Calculated properties

With SCAN, we obtain for TiRuCN (space group #186) (at 6 GPa) a DOS within ~0.2 eV of E$_{F}$ of 0.411 states/eV per atom.